Computed values

When SrNbO3 (C2/m) is calculated with GGA-PBEsol, the DOS near E_F (about ±0.4 eV) is 0.240 states/eV per atom. When V substituting for Ta in TaWS3Te (P3m1) (1 in 4) is calculated with r²SCAN+D3(BJ), the DOS near E_F (about ±0.4 eV) is 0.398 states/eV per atom. When Ca3SiN (Pm-3m) is calculated with r²SCAN, the DOS near E_F (about ±0.4 eV) is 0.661 states/eV per atom, the arithmetic mean of the Voigt and Reuss shear moduli is 42.12 GPa, the VRH-averaged elastic modulus E is 103.1 GPa, the c11 is 111.2 GPa, the c12 is 37.70 GPa and the c44 is 46.14 GPa. When a neutral B-site vacancy (V_B) in Re7B3 (P6_3mc) (40-atom cell) is calculated with GGA-PBEsol, the DOS near E_F (about ±0.4 eV) is 0.534 states/eV per atom. When neutral Ga on the Ru site (Ga_Ru) in RuRhGa2 (Fm-3m) (32-atom cell) is calculated with GGA-PBEsol, the DOS near E_F (about ±0.4 eV) is 0.270 states/eV per atom. We ran vdW-DF-C09 on Cl incorporated on the C sublattice (Cl_C) (site 1 of 2) in W2C (P-31m) (1 in 9) and found that its DOS near E_F (about ±0.4 eV) is 0.551 states/eV per atom. When Ag substituting for Tl in TlIn (R-3m) (1 in 16) is calculated with LAK (remark: doubtful), the DOS near E_F (about ±0.4 eV) is 0.608 states/eV per atom. We ran r²SCAN on Al substituting for Ge (next to 5 Ge, 3 Nb and 2 Ta) in Ta2NbGe6 (C222) (1 in 24) and found that its DOS near E_F (about ±0.4 eV) is 0.316 states/eV per atom.